Computed values

Crystal; Case; Theory; Remark; Result
unsupported 6-cation-layer slab model of the rutile (P42/mnm) TiO2 (110) surface; (2×1) surface supercell, unpassivated, 1 La_Ti + 1 F_O per 38 Å², dopants in the subsurface (second) cation layer; one-shot HSE06 on r2SCAN+rVV10 orbitals and geometries; "not checked against measurements; the k-mesh can miss a band edge"; "vacuum level on the side nearer the dopants minus the valence band edge energy 8.67 eV; ionization energy (IE) on the side opposite the dopants 8.23 eV"
freestanding (0001)-oriented film of wurtzite AlN (P63mc, 7 cation layers thick); 2×2 cell, 3 OH⁻ on the positive face and 3 H⁺ on the negative face, 1 Ga substituting Al per 33 Å² cell, dopants in the middle layers; one-shot HSE06 on r2SCAN+rVV10 orbitals and geometries; "not checked against measurements; sensitive to the arrangement of H; the k-mesh can miss a band edge"; "surface ionization energy at the positive end of the polarization 6.02 eV; ionization potential (IP) of the negative polar face 4.23 eV; E_ea (positively polarised face) 2.61 eV; electron affinity χ of the negatively poled surface 0.82 eV; calculated bandgap (counting any surface states) 3.41 eV"
unsupported (0001) slab of corundum-type α-Al2O3 (space group R-3c) containing 7 cation layers; indexed with a 4.8 × 4.8 × 13.0 Å unit cell, 2×2 lateral cell, unpassivated faces, 2 Ca at Al sites plus 1 vacant O site per 78 Å² cell, dopants in the outermost cation layer; r2SCAN+rVV10; "not checked against measurements; the k-mesh can miss a band edge"; "vacuum level on the side nearer the dopants minus the valence band edge energy 6.41 eV; ionization energy (IE) on the side opposite the dopants 5.21 eV; electron affinity E_ea of the film face nearer the dopant atoms 2.47 eV; surface electron affinity on the side of the slab furthest from the dopant atoms 1.27 eV; calculated bandgap (counting any surface states) 3.94 eV"
substrate-free ZrO2 film with a thickness of 8 cation layers, cut parallel to the (101) plane of the polar Pca21 crystal; polar axis along c, bare slab, optimized in-plane lattice constants, areas and face labels from the as-cut cell and its polarization; one-shot HSE06 on r2SCAN+rVV10 orbitals and geometries; "not checked against measurements; the film left that phase as it relaxed, and what it became depends on the search; the k-mesh can miss a band edge"; "ionization potential (IP) of the negative polar face 6.68 eV; E_ea (positively polarised face) 1.45 eV; electron affinity χ of the negatively poled surface 1.44 eV; calculated bandgap (counting any surface states) 5.23 eV"
a free-standing (111) film of 5 cation layers cut from non-polar orthorhombic (Pbcn) Hf0.5Zr0.5O2; indexed on a 4.9 × 5.7 × 5.2 Å cell, Hf and Zr in alternate planes, at -1.5% biaxial strain, bare; one-shot HSE06 on r2SCAN+rVV10 orbitals and geometries; "not checked against measurements; it may have no barrier to the lower form; only metastable; the k-mesh can miss a band edge"; "surface ionization energy at the positive end of the polarization 7.98 eV; ionization potential (IP) of the negative polar face 7.86 eV; E_ea (positively polarised face) 2.66 eV; electron affinity χ of the negatively poled surface 2.55 eV; calculated bandgap (counting any surface states) 5.31 eV"
free-standing Hf0.5Zr0.5O2 slab (parent phase: tetragonal P42/nmc, orientation: (101), cation layers: 6); indexed on a 3.6 × 3.6 × 5.2 Å cell, Hf and Zr in alternate planes, bare, 2 Sm for Hf and 1 O vacancy per 45 Å² cell, dopants in the second cation layer; r2SCAN+rVV10; "not checked against measurements; the k-mesh can miss a band edge; 4f levels left out"; "vacuum level on the side nearer the dopants minus the valence band edge energy 5.89 eV; ionization energy (IE) on the side opposite the dopants 7.15 eV; electron affinity E_ea of the film face nearer the dopant atoms 2.04 eV; surface electron affinity on the side of the slab furthest from the dopant atoms 3.30 eV; calculated bandgap (counting any surface states) 3.85 eV"
a free-standing (111) film of 6 cation layers cut from polar orthorhombic (Pca21) ZrO2; polar axis c, with 1 × (OH⁻ added on the positive face and H⁺ added on the negative face), doped with 2 Al for Zr and 1 O vacancy per 46 Å² cell, dopants in the outermost cation layer at the polarization's negative face; r2SCAN+rVV10; "not checked against measurements; includes a lasting rearrangement of the host; sensitive to the arrangement of H; the k-mesh can miss a band edge"; "surface ionization energy at the positive end of the polarization 6.53 eV; ionization potential (IP) of the negative polar face 6.98 eV; E_ea (positively polarised face) 2.60 eV; electron affinity χ of the negatively poled surface 3.06 eV; calculated bandgap (counting any surface states) 3.93 eV"
freestanding (10-10)-oriented film of wurtzite GaN (P63mc, 6 cation layers thick); uncovered surfaces, 2×1 periodic cell; one-shot HSE06 on r2SCAN+rVV10 orbitals and geometries; "not checked against measurements; the k-mesh can miss a band edge"; "mean IE of the two faces 6.50 eV; depth of the conduction band minimum below the vacuum level, averaged over both faces 3.63 eV; calculated bandgap (counting any surface states) 2.87 eV"